DFT results

According to SevenNet-0 (machine-learned potential), ZrSrBaO4 (space group No. 63) has a maximum zone-centre phonon frequency ω_max of the modelled cell of 788.4 1/cm.
According to DFT-PBEsol, HfZr2GeO8 (space group No. 82) has a maximum zone-centre phonon frequency ω_max of the modelled cell of 735.9 1/cm and a mixing enthalpy with respect to I41/a ZrGeO4 and I41/a ZrHfO4 of -11.19 meV atom⁻¹.
At the SevenNet-l3i5 (machine-learned potential) level, GeWO5 (space group No. 8) shows a maximum zone-centre phonon frequency ω_max of the modelled cell of 999.9 1/cm.
As measured, C (diamond, Fd-3m) has a hole mass of 1.1 m_e (300 K). At the DFT-PBE level, body-centered tetragonal C shows a maximum zone-centre phonon frequency ω_max of the modelled cell of 1302 1/cm and a hole effective mass m_h* harmonically averaged over directions of 0.504 m_e.
At the PET-OMAD-S (machine-learned potential) level, LuLaB12 (space group No. 225) shows a maximum zone-centre phonon frequency ω_max of the modelled cell of 1291 1/cm.
At the PET-OMat-S+D3(BJ) (machine-learned potential) level, Cs4HfZrI8Br4 (space group C2/m) shows a maximum zone-centre phonon frequency ω_max of the modelled cell of 230.8 1/cm and a mixing enthalpy with respect to R-3m Cs4HfZrI12 and R-3m Cs4HfZrBr12 of 4.261 meV atom⁻¹.
At the r²SCAN+D3(BJ)-ATM level, GeO2 (space group P1) shows a maximum zone-centre phonon frequency ω_max of the modelled cell of 1011 1/cm.
According to DFT-PBEsol, Zr2SiGeO8 (space group No. 82) has a maximum zone-centre phonon frequency ω_max of the modelled cell of 841.0 1/cm and a mixing enthalpy with respect to I41/a ZrGeO4 and I41/a ZrSiO4 of 4.706 meV atom⁻¹.
According to MACE-MPA-0+D3(BJ) (machine-learned potential), GeSnSi2O8 (space group No. 143) has a maximum zone-centre phonon frequency ω_max of the modelled cell of 1140 1/cm.
At the DFT-PBE level, Al4YLa3O12 (space group No. 229) shows a maximum zone-centre phonon frequency ω_max of the modelled cell of 738.6 1/cm.
According to DFT-PBE, In2AsP (space group No. 115) has a maximum zone-centre phonon frequency ω_max of the modelled cell of 289.5 1/cm and a mixing enthalpy with respect to F-43m InP and F-43m InAs of 7.145 meV atom⁻¹.
According to DFT-PBE, B2SbP (space group No. 115) has a maximum zone-centre phonon frequency ω_max of the modelled cell of 713.4 1/cm and a mixing enthalpy with respect to F-43m BP and F-43m BSb of 142.4 meV atom⁻¹.
At the DFT-PBEsol level, vacancy-ordered double perovskite Cs2SnCl6 (space group Fm-3m) shows a maximum zone-centre phonon frequency ω_max of the modelled cell of 292.4 1/cm.
At the MACE-MPA-0 (machine-learned potential) level, Cd2SeS (space group No. 115) shows a maximum zone-centre phonon frequency ω_max of the modelled cell of 243.3 1/cm and a mixing enthalpy with respect to F-43m CdSe and F-43m CdS of 4.602 meV atom⁻¹.
According to GFN1-xTB (tight binding), InGaAl3As5 (space group Cm) has a maximum zone-centre phonon frequency ω_max of the modelled cell of 370.7 1/cm.
At the PET-OMAD-S (machine-learned potential) level, ScLa3Ge4Si4 (space group No. 21) shows a maximum zone-centre phonon frequency ω_max of the modelled cell of 415.7 1/cm.
According to DFT-PBE, Zn4Ge2SnSiN8 (space group P1) has a maximum zone-centre phonon frequency ω_max of the modelled cell of 803.7 1/cm, a mixing enthalpy with respect to Pc Zn2GeSiN4 and Pc Zn2GeSnN4 of -0.384 meV atom⁻¹ and a hole effective mass m_h* harmonically averaged over directions of 0.508 m_e.
According to DFT-PBEsol, w-BN (space group No. 186) has a maximum zone-centre phonon frequency ω_max of the modelled cell of 1117 1/cm.
At the MACE-MPA-0+D3(BJ) (machine-learned potential) level, Nb4CaSrLi4O14 (space group No. 38) shows a maximum zone-centre phonon frequency ω_max of the modelled cell of 867.8 1/cm.
At the DFT-PBE level, Co2YLaO6 (space group No. 155) shows a maximum zone-centre phonon frequency ω_max of the modelled cell of 605.7 1/cm.
According to DFT-r2SCAN, In2SbAs (space group No. 115) has a maximum zone-centre phonon frequency ω_max of the modelled cell of 196.1 1/cm and a mixing enthalpy with respect to F-43m InSb and F-43m InAs of 24.67 meV atom⁻¹.
At the DFT-r2SCAN level, Mg3As2 (space group No. 12) shows a maximum zone-centre phonon frequency ω_max of the modelled cell of 356.8 1/cm.
At the DFT (LDA) level, Hg2TeSe (space group P-4m2) shows a maximum zone-centre phonon frequency ω_max of the modelled cell of 182.3 1/cm and a mixing enthalpy with respect to F-43m HgSe and F-43m HgTe of 10.38 meV atom⁻¹.
At the MACE-MPA-0 (machine-learned potential) level, PbSrS2O8 (space group No. 26) shows a maximum zone-centre phonon frequency ω_max of the modelled cell of 1154 1/cm.